crystal  space group  theory  E_form [eV/atom]
Ga3In2N5  C2, No. 5  SevenNet-l3i5 (machine-learned potential)  -0.3